C5H11N3S (P2_1/c, no. 14)
functional: r2SCAN+rVV10
formation energy: -0.14 eV/atom